DFT results

compound; space group; method; result
Sr3Ag4Ge4; Immm; DFT (r2SCAN); "nearest neighbours (Ge–Ge) 2.45 Å; nearest neighbours (Ag–Ge) 2.58 Å; nearest neighbours (Sr–Ag) 3.36 Å; nearest neighbours (Sr–Ge) 3.38 Å"
MgEr2Se4 spinel; -; r2SCAN+rVV10; "elastic constant (C11) 79.5 GPa; elastic constant (C12) 51.0 GPa; elastic constant (C44) 28.7 GPa"
Cs2RbGe2Cl7; C2/m; r2SCAN+SOC; "valence spin splitting 0.00 meV; valence spin splitting coefficient α 0.00 eV Å; conduction spin splitting 0.00 meV; conduction spin splitting coefficient α 0.00 eV Å"
NiBa2Cl6; P21/c, #14; r2SCAN+U+rVV10; net moment 0.00 μB per atom
KScSn2Br8; P2/m; r2SCAN+rVV10; "theoretical least direct gap 2.34 eV; theoretical band gap with spin-orbit coupling 2.24 eV"
TiCaRbF6; Imma, #74; r2SCAN+U; "nearest neighbours (Ti–F) 1.95 Å; nearest neighbours (Ca–F) 2.20 Å; nearest neighbours (Rb–F) 2.92 Å"
Y6Ge2SbS3; C2/m; DFT (r2SCAN); "reflectance (450 nm) 33 %; reflectance (550 nm) 33 %; reflectance (633 nm) 35 %; reflectance (650 nm) 36 %"
BaCaFe4O8; P-31m; GW (G₀W₀@r2SCAN); theoretical band gap 4.19 eV